Computed values

HSE06 on r2SCAN geometries run on amorphous InGaZnO4, In atom (neighbours O at 2.07, 2.13, 2.17, 2.19 and 2.22 Å; nearest metal Zn at 3.06 Å; 4.19 Å from the defect) at an O vacancy (charge +1; the missing O was bonded to 1 In and 3 Zn; nearest metals Zn at 2.0 Å, In at 2.1 Å, Zn at 2.2 Å, Zn at 2.5 Å and Zn at 3.4 Å) (remark: not checked against measurements; a learned potential made the glass; it may ionize in a larger cell; this method's Ga and In couplings were 30 to 70% too small in two measured radicals; the isotropic part lacks core polarization; this form is never the stable one in HSE06) finished: Fermi contact term for ¹¹⁵In = 121 MHz, smallest-magnitude eigenvalue of the In-115 hyperfine matrix = 120 MHz, A_mid(¹¹⁵In) (hyperfine principal value of intermediate magnitude) = 120 MHz, A_max(¹¹⁵In) (hyperfine principal value of largest magnitude) = 123 MHz